DFT results

DFT-PBE predicts that P replacing B in YRu3B2 (P6/mmm, hexagonal) (8.33% P-doped) has a mean density of states in a window of roughly ±0.4 eV centred on E_F of 0.620 states/eV per atom.